Crystal & Symmetry & System & Method & Remark & Conduction-band effective mass [m0] \\
\hline
hexagonal ordered Ga0.5Al0.5Se & No. 187 & - & SCAN+rVV10 & - & 0.56 \\
monoclinic ordered In0.75Ga0.25TaO4 & No. 5 & - & GGA-PBEsol & - & 1.02 \\
zinc blende BeS & - & under biaxial strain of -1% in the (001) plane & HSE & - & 0.35 \\
monoclinic Al7P6Sb & No. 8 & under 0.5 GPa pressure & TASK & doubtful & 0.32 \\
triclinic BaAg2ZrTeS2Se & No. 1 & - & GGA-PBEsol & doubtful & 0.69 \\
monoclinic HgAlInSe2Te2 & No. 5 & - & HSE & - & 0.16 \\
trigonal PbHgSSe & No. 156 & - & GLLB-SC & - & 0.23 \\
Na3TeF & Pm-3m & +0.5% biaxial strain in the (001) plane & LDA & - & 0.22 \\